We ran r2SCAN meta-GGA on BaMg4Zn (101) (#51) (half a layer of Mg termination above Ba) and found that its work function Φ is 2.87 eV.
We ran r2SCAN meta-GGA on Y5PdAl4 (001) (#123) (Y termination above Pd) and found that its work function Φ is 3.29 eV.